Computed values

the reaction Ir(acac)(CO)2* → Ir(acac)(CO)* + CO* on Ir(211) precovered with 2.2 Si per nm², 1.82 nm² cell, acac: acetylacetonate | r2SCAN+rVV10//rev-vdW-DF2 (remark: the same calculation in rev-vdW-DF2 missed its lab check on clean surfaces' barriers) | energy barrier for the surface reaction from the adsorbed initial state: 0.06 eV | TS energy vs. gas-phase reactant: -3.97 eV
Ru(10-15): BH2OC(CH3)(CHC(CH3)(O))* -> BHOC(CH3)(CHC(CH3)(O))* + H* | optB88-vdW//rev-vdW-DF2 (remark: the same calculation in rev-vdW-DF2 missed its lab check; a lower, chelated state may have been missed) | energy barrier for the surface reaction from the adsorbed initial state: 0.09 eV